amorphous Zr2Al2O7, one N2 molecule, at one cell's bottleneck, in a ring of 3 Al, 2 Zr and 5 O atoms, centred 1.27 Å from the nearest atom of the undisturbed glass, closest contact N to O 2.07 Å by r²SCAN+rVV10 (remark: not checked against measurements; a learned potential made the glass; bonds of the glass change; for the intact gas, which may also react with the glass; the gas is partly an ion, which semilocal DFT favours; one of the path's saddles is unconfirmed, so the barrier may be too low; a lower path may be missing) => bottleneck energy of the easiest permeation path through the glass, relative to the permeant in vacuum 4.98 eV, ETS − E_min for diffusion (TS: highest point of the easiest path through the glass, min: lowest-energy site) 2.41 eV, zero-point energy correction to the permeation barrier 0.07 eV
baddeleyite-type HfO2, Hf-site Ca paired with H at an interstitial site, total magnetic moment 1 μB for q = +2 and 0 μB for q = +1 by DFT-r2SCAN (remark: the same atoms are lower as another defect; one charge would lose its carrier to a band; such energies were too low in their lab check) => vertical emission energy for radiative electron capture at charge state +2 3.72 eV
AlH(Me-amd)* on Al–Ru-terminated RuAl(110), Me-amd: N,N'-dimethylacetamidinate by rev-vdW-DF2 => Bader net charge Q_ads 0.83 e, adsorption-induced work function shift Δφ for a surface area of 1.01 nm² per adsorbate -1.35 eV, highest harmonic wavenumber of the adsorbate 3051 cm-1
5-atom Mn cluster on the bare NiAl(110) surface, unreacted adsorbed state by RPBE (remark: the same calculation in r2SCAN+rVV10 missed its lab check; the heaped form may be barely stable, or a saddle) => relative energy of the upright or heaped isomer with respect to the flat-lying isomer 0.69 eV
N vacancy decorated with 2 H atoms in the interfacial region of Al2O3 on GaN(0001), interface 2 (Al2O3 on N-polar GaN(000-1)), 0.9 Å into the GaN by DFT-r2SCAN (remark: one site in one model; this method missed its lab check) => d(Ga-H), q = +3 1.843 Å, gallium–hydrogen harmonic stretching wavenumber, charge state +3 969 cm-1, Ga-D stretch frequency in the harmonic approximation, charge state +3 691 cm-1, anharmonic stretch wavenumber of the Ga-D bond, charge +3 682 cm-1
silver solute at the Σ3[1-10](111) symmetrical tilt grain boundary in body-centered cubic tungsten, substituted for the most compressed W atom, one solute atom per 0.70 nm² of grain boundary by DFT-r2SCAN (remark: this method missed its lab check) => E_seg relative to a substitutional site in bulk W (negative if bound) -0.90 eV
amorphous In-Ga-Zn-O (In:Ga:Zn = 1:1:2), Ga atom (bonded to 4 O; 2.80 Å from the defect) at interstitial H (charge +1; as a hydroxyl; nearest metals Zn at 2.4 Å, Zn at 2.6 Å, Ga at 2.6 Å, In at 2.8 Å and Ga at 2.8 Å) by DFT-r2SCAN (remark: not checked against measurements; a learned potential made the glass; without the cell's charged background, about 0.2 eV higher per unit of positive charge; with the core hole its sign may differ) => initial-state ΔBE(Ga 1s) vs. the Ga mean in the defect-free film 0.24 eV, Ga 1s binding energy shift in the initial-state approximation, relative to the same atom without the defect 0.20 eV
neutral Si–N hydrolysis of SiF3-N(SiH3)2 (Si3N4 cluster model) in water, microsolvated by 2 additional waters, in pure water, associative channel, not the lowest located by ωB97M-V/SMD//B3LYP-D4 (remark: this method missed its lab check; ωB97M-V's Si-N barriers are far below those from measured etch rates) => maximum Gibbs energy rise from the reactants or any minimum to a later transition state at 25 °C 42.9 kJ/mol
a-SiBCN (8 at.% H, Si28B24N54C8H10 supercell), reaction Si-N + HBr → Si-Br + H-N of one molecule with one Si-N bond, at one 1.77 Å bond picked for a low transition state and for a low product, with the attacked Si bonded to 3 N and 1 C, and the leaving N to 1 H, 1 B and 1 Si at angles of 108° and 146° to the bond, in the product by r²SCAN+rVV10 (remark: the glass is a bond-switching model; other bonds change too; the molecule splits at another bond first) => Si···N separation of the attacked centre and the leaving atom 3.15 Å, Si···Br separation of the attacked centre and the guest molecule's Br 2.28 Å, interatomic distance between the reacting molecule's Br and the migrating H 2.50 Å, r(leaving N···transferred H) 1.02 Å
tetragonal ordered In0.5Al0.5P in P-4m2, no. 115, Al-site Pd by r²SCAN with HSE06 band edges => zero-phonon line for electron capture in charge state 0 1.37 eV, relaxation energy for electron capture in charge state 0 0.19 eV, average phonon energy ⟨ħω⟩ for electron trapping at a defect of charge 0 34 meV, Huang–Rhys factor (lower bound) for electron capture in the 0 charge state 5.6, classical electron capture barrier ΔEb (initial charge 0) 1.85 eV, emission bandwidth at 300 K for electron capture by a center of charge 0 0.25 eV
hexagonal La2O3 in P-3m1, Al on La's site next to interstitial O, charge -2, atom: O with 6 La at 2.44 to 2.76 Å and 8 O at 2.62 to 3.12 Å, part of the defect by PBEsol ΔSCF on r²SCAN geometries (remark: such values missed their lab check) => ΔEB(O 1s) relative to the perfect-crystal O site average -0.96 eV
cubic Ir in Fm-3m, no. 225, cleavage along a (111) plane doped with Ta at Ir sites, Γ_Ta = 3.91 nm⁻² (1 per 4 primitive 2D cells), cell charge q = 0, cut between atomic planes spaced by 2.22 Å, post-cleavage state with Ta on the geometry-optimized surface by DFT-r2SCAN => partial charge on tantalum from Bader analysis 1.62 e, shortest tantalum-iridium distance 2.717 Å, z(Ta) − z(topmost host atom) 0.06 Å
alpha-Al2O3 in R-3c, no. 167, Al-site Y paired with H at an interstitial site, charge 0, spin 1/2, about C1 symmetry, nucleus: O with 3 Al at 1.87 to 1.94 Å, 1 H at 2.03 Å and 1 Y at 2.29 Å, 2.03 Å from the atom with the most spin by DFT-HSE06 (remark: this charge is never the stable one) => local p-channel spin population (PAW-sphere projection) 0.054 electrons
vitreous GeSe, reaction Ge-Se + H2 → Ge-H + H-Se of one molecule with one Ge-Se bond, at the bond with the lowest TS energy found by PBE0-D3(BJ) on r²SCAN+rVV10 geometries (remark: barely checked against measurements; a learned potential made the glass; probably about 0.2 eV too low, to judge by coupled cluster on molecules; a higher saddle may lie on the way) => energy barrier relative to the most stable pre-reaction complex at the bond 0.99 eV
elementary step CH3CH2I* → CH2CH2I* + H* on (CH3)3CN-covered Mo(110) with 2.9 preadsorbed (CH3)3CN per nm², cell cross-section 1.75 nm^2 by RPBE//rev-vdW-DF2 (remark: an adsorbed state may be short-lived; the barrier may be too high, as the path starts above the reactants' lowest state; the path may rise further; only an estimate, as no saddle converged; further bonds break past the saddle) => reverse activation barrier from the separately adsorbed products 1.25 eV
first transition state in the aqueous cleavage of the B-O bond of B(OH)2-OSi(OH)3 (a cluster model of borosilicate glass) by HF2⁻, 4 further explicit waters, etchant at 1 mol/L, associative path; at this point: B-F forms and H transfer by B3LYP-D4/C-PCM => d(B–O) for the bond to the leaving group 1.404 Å, absolute value of the imaginary frequency 262 cm-1, B-F distance (forming bond) 1.926 Å, attack angle relative to the bond to the leaving group 100 °
the reaction Ni(cyclo[C(CHCH3)CHCHCHCH])* → Ni* + cyclo[C(CHCH3)CHCHCHCH]* on Ni/Si-terminated NiSi(010) (axes b < a < c) by harmonic transition-state theory on optB88-vdW//rev-vdW-DF2 (remark: the same calculation in rev-vdW-DF2 missed its lab check on barriers; the barrier may be far too high, as the path may not begin at the reactant's lowest pose; the path may not begin at the reactant's pose) => log10 of the reverse rate constant in s⁻¹ at 300 °C, per site at unit coverages 2.2
gaseous CrCp(CO)2(NO), name: dicarbonyl(cyclopentadienyl)(nitrosyl)chromium by r²SCAN-D4//ωB97X-D3(BJ) (remark: not checked against measurements) => anion vertical electron detachment energy (VEDE) 1.61 eV
O vacancy in the interfacial region of orthorhombic Hf0.5Zr0.5O2(100) on amorphous Al2O3, distance from interface 1 into o-Hf0.5Zr0.5O2: 5.9 Å, site bonded to 1 hafnium and 2 zirconium atoms by DFT-HSE06 (remark: one site in one model) => net spin magnetic moment in charge state -1 1 μ_B, min. Hf-Zr distance across vacancy (charge state -1) 3.39 Å, largest local magnetic moment by Hirshfeld analysis, on Zr, charge state -1 0.36 μ_B
hexagonal Os in P63/mmc, no. 194, Na substitutional by DFT-r2SCAN (remark: not checked against measurements) => dissolution energy of Na, referenced to bulk Na 3.60 eV
Ti migration in bulk Rh by DFT-PBEsol (remark: the same calculation in r2SCAN missed its lab check) => migration energy of the Ti–vacancy pair on Rh sites 2.11 eV
freestanding (001)-oriented monoclinic ZrO2 (P21/c) thin film with a thickness of 6 cation layers, 2×1, bare, 1 Ge for Zr per cell (54 Å²), dopants in the middle layers of the film by one-shot HSE06 on r²SCAN+rVV10 orbitals and geometries (remark: not checked against measurements; the doped film is only metastable; the k-mesh can miss a band edge) => ionization energy of the surface with the higher vacuum level 8.94 eV, IE (lower-E_vac face) 8.78 eV, electron affinity of the surface with the higher vacuum level 3.52 eV, electron affinity of the surface with the lower vacuum level 3.36 eV, calculated band gap (counting any surface states) 5.42 eV
hydroxylated MgO(111), with 13.1 bridging OH per nm², band of the umbrella of CH3 bonded to N (6 modes per cell) at the reacting site after the step O-H* + Hf(NMe2)4 → O-Hf(NMe2)3* + HNMe2, 0.9 nm² cell by rev-vdW-DF2 (remark: not checked against measurements; the product may have lower forms) => integrated IR absorption intensity per cell, polarised along the surface normal 0.5 km/mol
orthorhombic Pd3Be in Cmcm, no. 63 by r²SCAN + Boltzmann transport (remark: this method missed its lab check) => electrical resistivity due to phonon scattering at 673 K, current along a 8.95 uOhm cm, ρb(673 K), phonon-limited 13.4 uOhm cm, electrical resistivity due to phonon scattering at 673 K, current along c 18.3 uOhm cm, ρph,avg at 673 K (average over directions) 12.4 uOhm cm
amorphous InGaO_x (In/Ga = 1/1), H atom (neighbours Ga at 1.65 Å (which has 4 O), In at 2.12 Å (4 O); nearest O at 2.45 and 2.53 Å) at an O vacancy holding one H (charge +1; as H on metal; the missing O was bonded to 1 In and 2 Ga; nearest metals Ga at 1.9 Å, In at 2.2 Å, Ga at 2.4 Å, Ga at 2.9 Å and Ga at 3.5 Å) by DFT-r2SCAN (remark: such values missed their lab check, which had only other elements; a learned potential made the glass) => nuclear quadrupole coupling constant C_Q of ²H 0.069 MHz, EFG asymmetry parameter η 0.03
polar orthorhombic (Pca21) ZrO2 with Sc on 12.5% of the cation sites and W on 6.25% of the cation sites, stress-free, one quasi-random Zr26Sc4W2O64 cell, single domain, axis 1 the long one and 3 along the polarization as counted from fluorite by r²SCAN+rVV10 (remark: not checked against measurements) => piezoelectric constant e33 -1.90 C/m2, piezoelectric constant e31 -2.38 C/m2, piezoelectric constant e32 -2.14 C/m2, piezoelectric constant e15 -0.41 C/m2, piezoelectric constant e24 0.64 C/m2
bixbyite In2O3 in Ia-3, no. 206, In-site Al paired with O-site N, charge +2, spin 1/2, on the In site with 6 O at a mean 2.19 Å, about C1 symmetry, nucleus: O with 1 Al at 1.96 Å and 3 In at 2.17 to 2.22 Å, 2.82 Å from the atom with the most spin by DFT-HSE06 => principal component of A(¹⁷O) with the smallest absolute value -5.86 MHz, ¹⁷O principal hyperfine coupling constant (middle by magnitude) -5.90 MHz, ¹⁷O principal hyperfine coupling constant (largest in magnitude) -17.0 MHz, core-polarization contribution to the ¹⁷O isotropic hyperfine coupling constant 2.83 MHz
reaction CoCp2* + H* → Co(Cp)* + CpH* on Co(0001) by rev-vdW-DF2 (remark: this method puts whole depositions too far uphill) => reaction energy for separately adsorbed reactants and products -0.97 eV
gas-phase ligand-exchange TS for PtCl2(CO)2 + In(CH3)3 → Pt(CH3)Cl(CO)2 + In(CH3)2Cl, on the singlet potential energy surface by ωB97X-D3(BJ) => In-Cl distance (forming bond) 2.59 Å, forming-bond In-Cl Mayer BO 0.31
2H-WSe2, Se-site Cl paired with W-site Mo, 2H polytype, at the measured lattice, charge +1, atom: Se with 2 W at 2.52 Å, 1 Mo at 2.53 Å and 1 Cl at 3.24 Å, 2.5 Å from the defect by HSE06 ΔSCF on r²SCAN geometries (remark: such values missed their lab check, which had only other elements) => Se 3d XPS chemical shift relative to the defect-free host 0.41 eV
tetragonal Os2Al3 in I4/mmm, no. 139, freestanding 1.88-nm-thick (101)-oriented thin film, 31 atomic planes, both surfaces truncated at the Al plane 0.59 Å above the next Al plane, current in the [010] direction at 300 K, site-projected within atomic spheres by DFT-r2SCAN (remark: magnetic here, unlike the bulk, perhaps spuriously; functionals differ widely on its moments) => relative contribution of atomic layer 7 from the top (aluminum) to the ballistic conductance 0.8 %, relative contribution of atomic layer 8 from the top (osmium) to the ballistic conductance 7.6 %, relative contribution of atomic layer 9 from the top (osmium) to the ballistic conductance 7.1 %, relative contribution of atomic layer 10 from the top (aluminum) to the ballistic conductance 0.7 %, relative contribution of atomic layer 11 from the top (aluminum) to the ballistic conductance 0.3 %, relative contribution of atomic layer 12 from the top (aluminum) to the ballistic conductance 0.8 %
diamond-cubic Ge, C substitutional paired with a lattice vacancy, at the measured lattice, charge -2, spin 1, about Cs symmetry, nucleus: Ge with 4 Ge at 2.44 to 2.48 Å, 3.55 Å from the atom with the most spin, mean of 2 alike by DFT-HSE06 (remark: the isotropic part lacks core polarization) => ⁷³Ge isotropic HF parameter a -7.40 MHz, ⁷³Ge dipolar hyperfine constant T (A∥ = a_iso + 2T) -1.43 MHz